| Crystal | Space group | System | Functional | Remark | Result |
|---|---|---|---|---|---|
| (NH$_4$)$_3$CsSn$_4$F$_{12}$ | P1, no. 1 | (101) surface | r²SCAN | - | γ$_{surf}$ 0.2 J/m2 |
| Hf4Co7Si4 | P-43m | - | r²SCAN | - | formation energy from the elements -0.6 eV/atom |
| sodium molybdenum oxide (Na$_2$MoO$_4$) | Fddd, no. 70 | - | r²SCAN | - | electron self-trapping energy 1.06 eV; depth of the electron polaron state below the conduction band minimum 2.43 eV; energy level below the CBM of an electron self-trapped on Mo 2.43 eV |
| thallium tantalum sulfide (TlTa$_2$S$_4$) | Pmc2$_1$, no. 26 | - | r²SCAN | - | volumetric mass density 7.26 g/cc; E$_{hull}$ (compound itself excluded from the hull) -11 meV atom⁻¹; cohesive energy per atom 5.42 eV/atom; density of states at the Fermi level 0.31 per eV per atom |
| Cu$_{16}$In$_8$Al$_8$GeS$_{31}$ | P1, no. 1 | - | r2SCANh | - | computed band gap E$_g$ 0.8 eV |
| samarium ruthenium germanide (Sm$_3$Ru$_2$Ge$_4$) | C2/m, no. 12 | (20$\bar{1}$) surface | r²SCAN | - | WF 3.0 eV |
| intermetallic Mg$_5$Ag$_4$Ga$_2$ | Pbam, no. 55 | (210) surface | r²SCAN | - | γ$_{surf}$ 0.9 J/m2 |
| UTh₃C₄ | P4/mmm | - | r2SCAN+rVV10 | - | mean atomic volume 18 A^3/atom |
| ZnCO$_3$ | P3$_1$21, no. 152 | - | r²SCAN | - | magnetic moment per atom 0.0 μB per atom |
| gadolinium niobium carbide (GdNb$_{15}$C$_{16}$) | Im$\bar{3}$m, no. 229 | - | r²SCAN | - | volumetric mass density 7.86 g/cc; E$_{hull}$ (compound itself excluded from the hull) 38 meV atom⁻¹; cohesive energy per atom 7.55 eV/atom; density of states at the Fermi level 0.31 per eV per atom |
| TiBaN₂ | P2₁/c | - | HSE | - | computed band gap E$_g$ 2.6 eV |
| pyrochlore Pb2Ta2O7 | Fd-3m | (110) surface | r2SCAN+rVV10 | perhaps lowered by a distortion | γ$_{surf}$ 1.1 J/m2 |